r2SCAN gives hexagonal AlMg2B6 (No. 191) a bandwidth of hyperbolic dispersion of 0.00 eV, a C* value in CIELAB colour space of 4, a L* value of 70, an a* of 1, a colour coordinate b* of 4 and a minimum plasma energy over polarizations of 5.75 eV.

r2SCAN+rVV10 gives trigonal In2Pd2Mg (No. 164) a bandwidth of hyperbolic dispersion of 0.00 eV, a C* value in CIELAB colour space of 11, a L* value of 70, an a* of 5, a colour coordinate b* of -10 and a minimum plasma energy over polarizations of 6.56 eV.

r2SCAN predicts that trigonal NbSnS4 (No. 164) has a bandwidth of hyperbolic dispersion of 0.00 eV, a C* value in CIELAB colour space of 5, a L* value of 56, an a* of -3, a colour coordinate b* of 4 and a minimum plasma energy over polarizations of 0.14 eV.

r2SCAN predicts that hexagonal ordered SrGe0.5Si0.5C3 (No. 187) has a bandwidth of hyperbolic dispersion of 0.71 eV, a C* value in CIELAB colour space of 5, a L* value of 78, an a* of -4, a colour coordinate b* of 2 and a minimum plasma energy over polarizations of 1.71 eV.

r2SCAN gives orthorhombic NiCo3Ca2B4 (No. 21) a bandwidth of hyperbolic dispersion of 0.00 eV, a C* value in CIELAB colour space of 10, a L* value of 71, an a* of 2, a colour coordinate b* of 9 and a minimum plasma energy over polarizations of 3.38 eV.

r2SCAN gives tetragonal RhBaSi3 (No. 107) a bandwidth of hyperbolic dispersion of 0.00 eV, a C* value in CIELAB colour space of 9, a L* value of 76, an a* of 4, a colour coordinate b* of 8 and a minimum plasma energy over polarizations of 4.04 eV.

r2SCAN gives BaPbSn2 (P4/mmm) a bandwidth of hyperbolic dispersion of 0.00 eV, a C* value in CIELAB colour space of 1, a L* value of 91, an a* of 1, a colour coordinate b* of 1 and a minimum plasma energy over polarizations of 3.90 eV.

r2SCAN+rVV10 gives cubic TlSb (thallium antimonide) (No. 221) a bandwidth of hyperbolic dispersion of 0.00 eV, a C* value in CIELAB colour space of 6, a L* value of 86, an a* of -1, a colour coordinate b* of 6 and a minimum plasma energy over polarizations of 8.74 eV.